formula & space group & theory & remark & formation energy [eV/atom] \\
\hline
C$_4$Br$_6$ & C2/m, #12 & DFT-LDA & doubtful: it includes the strain energy of another functional's geometry & 0.3 \\
GaVO$_4$ & P2/c, #13 & DFT (r2SCAN) & - & -2.3 \\